Simulation summary

Within r2SCAN meta-GGA, the 13 non-hydroxyl O atoms (those within 4 Å of the defect) at interstitial H (charge +1; as a hydroxyl; nearest metals Zn at 2.3 Å, Zn at 2.4 Å, In at 2.5 Å, Ga at 2.7 Å and Ga at 3.4 Å) in amorphous InGaZnO4 of low density (5.53 g/cm³) (remark: not checked against measurements; a learned potential made the glass; without the cell's charged background, about 0.2 eV higher per unit of positive charge) is found to have an initial-state ⟨EB(defect) − EB(no defect)⟩ for the O 1s level of the same atoms of 0.14 eV.